formula	case	functional	energy relative to the unstrained cell [meV/atom]	mean in-plane stress, positive in tension [GPa]
CsCl-type AgLa	+2% equibiaxial strain in (001)	PET-MAD-S 1.6 (machine-learned potential)	0.616	0.198